DFT results

USbSe in P4/nmm | r2SCAN meta-GGA | mass per unit volume: 9.21 g/cm3 | E_hull (compound itself excluded from the hull): -93 meV atom⁻¹ | E_coh: 4.73 eV per atom | DOS at EF: 0.59 per eV per atom
YCoGa in Pnma, No. 62 | r2SCAN meta-GGA | mass per unit volume: 6.62 g/cm3 | E_hull (compound itself excluded from the hull): 52 meV atom⁻¹ | E_coh: 4.35 eV per atom | DOS at EF: 0.59 per eV per atom
CuSc2InS4 in Pmma, No. 51 | r²SCAN+rVV10 | mass per unit volume: 4.11 g/cm3 | E_coh: 4.95 eV per atom
ZnTe in P6_3mc, No. 186 | r²SCAN+rVV10 | mass per unit volume: 5.68 g/cm3 | E_hull (compound itself excluded from the hull): -200 meV atom⁻¹ | E_coh: 2.61 eV per atom [observed: ZnTe (F-43m): density 5.64 g/cm³ (300 K), cohesive energy 2.25 eV per atom (298 K)]
Cs2Hf8NiBe7HgTe8 in P1, No. 1 | r²SCAN+rVV10 | mass per unit volume: 8.03 g/cm3 | E_hull (compound itself excluded from the hull): 14 meV atom⁻¹ | E_coh: 4.70 eV per atom | DOS at EF: 0.23 per eV per atom
TlOsO4 in I4_1/a, No. 88 | r2SCAN meta-GGA | mass per unit volume: 7.03 g/cm3 | E_coh: 4.62 eV per atom | DOS at EF: 0.074 per eV per atom
GaTi21O11 in R3m, No. 160 | r2SCAN meta-GGA | mass per unit volume: 5.17 g/cm3 | E_hull (compound itself excluded from the hull): 50 meV atom⁻¹ | E_coh: 5.97 eV per atom | DOS at EF: 0.30 per eV per atom
Mn2Cu in C2/m, No. 12 | r2SCAN meta-GGA | mass per unit volume: 7.18 g/cm3 | E_hull (compound itself excluded from the hull): 168 meV atom⁻¹ | E_coh: 3.40 eV per atom | DOS at EF: 0.57 per eV per atom
Rb3K(TeO3)2 in P-3, No. 147 | r²SCAN+rVV10 | mass per unit volume: 4.21 g/cm3 | E_hull (compound itself excluded from the hull): 2 meV atom⁻¹ | E_coh: 3.78 eV per atom
AuTh2Nb3O12 in C2/c, No. 15 | r2SCAN meta-GGA | mass per unit volume: 7.55 g/cm3 | E_coh: 6.84 eV per atom
WSb2O6 in P21/c | r2SCAN meta-GGA | mass per unit volume: 6.88 g/cm3 | E_hull (compound itself excluded from the hull): 12 meV atom⁻¹ | E_coh: 5.16 eV per atom [observed: WSb2O6 (tungstibite, P21212): density 6.9 g/cm³ (single crystal)]
KBeSiH5 in C2/m, No. 12 | r2SCAN meta-GGA | mass per unit volume: 1.12 g/cm3 | E_hull (compound itself excluded from the hull): 37 meV atom⁻¹ | E_coh: 2.79 eV per atom